Simulation summary

According to DFT-PBEsol, orthorhombic LuAu (Cmcm) has an electron-phonon resistivity at 300 K of 23 uOhm cm. According to DFT (r2SCAN), hexagonal Ti₆BeTe₂ (P6̄2m) has an electron-phonon resistivity at 300 K of 138 uOhm cm. At the DFT (r2SCAN) level, tetragonal ZrCuSiAs (P4/nmm) shows an electron-phonon resistivity at 300 K of 18 uOhm cm. At the DFT (r2SCAN) level, tetragonal LuOs₂Si₂ (I4/mmm) shows an electron-phonon resistivity at 300 K of 20 uOhm cm.